According to PET-OMAD-S (machine-learned potential), Pd$_{2}$Ti [I4/mmm] (under uniaxial strain of +2% in the [100] direction) (remark: without LO-TO splitting) has a highest phonon wavenumber at q = 0 (without LO–TO splitting) of 210 1/cm.

According to DFT-r2SCAN, Al$_{3}$As$_{3}$Ga$_{4}$Sb$_{4}$ [R3m] (at the lattice parameters of Ga$_{4}$Al$_{3}$P$_{3}$Sb$_{4}$) (remark: without LO-TO splitting) has a highest phonon wavenumber at q = 0 (without LO–TO splitting) of 386 1/cm.

According to DFT-PBEsol, VB2 [R-3m] (+0.8% uniaxial strain along [0001]) (remark: without LO-TO splitting) has a highest phonon wavenumber at q = 0 (without LO–TO splitting) of 1010 1/cm.

According to rigid-ion Morse (force field), Ba3NiO4 [R-3c] (-2.4% uniaxial strain along [11-20]) (remark: without LO-TO splitting) has a highest phonon wavenumber at q = 0 (without LO–TO splitting) of 658 1/cm.

Measurements on unstrained InSe (γ (3R), R3m) find a highest zone-centre phonon of 225 cm⁻¹ (single crystal, A1 nonpolar mode, Raman scattering). At the PBEsol+SOC level, rock-salt InSe [Fm-3m] (+2.25% biaxial strain in the (001) plane, other dimensions held) (remark: without LO-TO splitting) shows a highest phonon wavenumber at q = 0 (without LO–TO splitting) of 103 1/cm.

At the DFT-PBEsol level, BaPt4Zn [F-43m] (remark: without LO-TO splitting) shows a highest phonon wavenumber at q = 0 (without LO–TO splitting) of 216 1/cm.

According to DFT-PBEsol, MgO$_{3}$Zn$_{2}$ [I4/mmm] (under 1.5 GPa) (remark: without LO-TO splitting) has a highest phonon wavenumber at q = 0 (without LO–TO splitting) of 519 1/cm.

According to HSE06+D3, AsClSe [P3m1] (+3% (0001) biaxial strain, out-of-plane dimension fixed) (remark: without LO-TO splitting) has a highest phonon wavenumber at q = 0 (without LO–TO splitting) of 271 1/cm.